Calculated properties

CCSD(T)//ωB97X-D3(BJ) predicts that the gas-phase ion-pair formation e⁻ + MoO2Cl2(AsH3) → MoO2Cl(AsH3)⁺ + Cl⁻ + e⁻ (remark: not checked against measurements; some of this molecule's thresholds have a large triples correction) has a thermochemical threshold at 0 K of 7.37 eV.

PBE0-D3(BJ)//ωB97X-D3(BJ) predicts that the product complex of the gas-phase protolysis RuOF4 + HN(CH3)2 → RuO(N(CH3)2)F3 + HF (singlet) (remark: not checked against measurements) has a H_rel (298 K, separated reactants as zero) of -143.1 kJ mol⁻¹.

r2SCAN + a Boltzmann size-effect model predicts that intermetallic LiRh3 in Imm2 ((011) top surface, current in that plane and perpendicular to [100], single crystal with fully diffuse surfaces) (remark: not checked against measurements; its bulk resistivity comes from a calculation that missed its lab check) has a resistivity of a 5 nm wide square wire at 295 K of 36.3 μΩ cm, a resistivity of a 10 nm wide square wire at 295 K of 26.5 μΩ cm and a resistivity of a 20 nm wide square wire at 295 K of 21.6 μΩ cm.

r2SCAN meta-GGA predicts that a Mg substitutional on Al adjacent to H in an interstitial position (Mg_Al–H_i) in alpha-aluminium oxide (net spin 0 μB at charge 0 and 1 μB at charge -1, in a metastable form at charge 0) (remark: one charge is never the lowest (negative U)) has a generalised configuration coordinate offset ΔQ between the 0 and -1 charge states of 2.23 amu^½ Å and a largest single-atom relaxation between charge states 0 and -1 of 1.02 angstrom.